First-principles data

Formula; Space group; Case; Method; Remark; Result
ZrTi2MoGe8; C222, no. 21; -; vdW-DF3-opt1; -; "density of states within about 0.4 eV of the Fermi level 0.411 states/eV per atom; energy of mixing from ZrTiGe4 and TiMoGe4 in the F222 structure -7.884 meV/atom"
Fe5Co3B4; Cm, no. 8; -; BEEF-vdW; -; "density of states within about 0.4 eV of the Fermi level 0.774 states/eV per atom; spin polarisation near the Fermi level -32.55 %; largest spin moment on one atom 2.236 μB"
Sr2TiRuO6; Fm-3m, no. 225; neutral Sr vacancy, 40-atom simulation cell; r²SCAN+D3(BJ)-ATM; -; "density of states within about 0.4 eV of the Fermi level 0.142 states/eV per atom; spin polarisation near the Fermi level -90.25 %; net spin moment of the cell 10 μB; largest spin moment on one atom 1.488 μB"
Al4Zr2C5; C2/m; -; HSEsol; -; density of states within about 0.4 eV of the Fermi level 0.109 states/eV per atom
In3AlAsSb3; P3m1, no. 156; Al-site Cd, site fraction 1/4; HSE06; -; density of states within about 0.4 eV of the Fermi level 0.152 states/eV per atom
RhZnSb; F-43m, no. 216; -; rMS-RPBEl; -; density of states within about 0.4 eV of the Fermi level 0.540 states/eV per atom
tetra-auricupride (AuCu); -; Cu-site W, site fraction 1/16; BEEF-vdW; -; density of states within about 0.4 eV of the Fermi level 0.382 states/eV per atom
Pd5S2; P-1, no. 2; neutral Pd vacancy (3-fold site), 28-atom simulation cell; AM05; -; density of states within about 0.4 eV of the Fermi level 0.626 states/eV per atom
TiNbFe4; F-43m, no. 216; neutral Fe on the Ti site, 24-atom simulation cell; PBEsol; doubtful; "density of states within about 0.4 eV of the Fermi level 1.250 states/eV per atom; spin polarisation near the Fermi level -15.22 %; net spin moment of the cell 18.11 μB; largest spin moment on one atom 2.301 μB"
Zr4NiGa; P4/mcc; -; HSE06; -; "density of states within about 0.4 eV of the Fermi level 0.891 states/eV per atom; elastic constant C11 109.5 GPa; elastic constant C12 172.0 GPa; elastic constant C13 84.18 GPa; elastic constant C33 160.8 GPa; elastic constant C44 -14.33 GPa"
TaNb2CrN2; P4/nmm, no. 129; Cr-site Ni, site fraction 1/8; TM; -; density of states within about 0.4 eV of the Fermi level 0.586 states/eV per atom
NbIr; P4/mmm, no. 123; Nb-site W, doped with 6.25% tungsten; HSE06; -; density of states within about 0.4 eV of the Fermi level 0.602 states/eV per atom